First-principles data

When the reaction Ru(chd)(CO)3* → Ru(CO)3* + chd* on Ru(10-15) precovered with 11.8 H per nm² (1.69 nm² cell, chd: 1,3-cyclohexadiene) is calculated with rev-vdW-DF2 (remark: this method missed its lab check on clean surfaces' barriers; the clean surface was searched harder than the layer; DFT didn't follow the whole path; it binds differently on the clean surface; the clean surface's value is doubtful), the transition-state destabilisation relative to the clean surface, both energies referenced to the gas (positive = less stable) is 2.14 eV.
We ran RPBE//rev-vdW-DF2 on HCOOH* → CHOH* + O* on acac-precovered Rh(211) (1.7 acac/nm²) (1.78 nm² cell, acac: acetylacetonate) (remark: the clean surface's cell may differ in width) and found that its transition-state destabilisation relative to the clean surface, both energies referenced to the gas (positive = less stable) is 0.13 eV.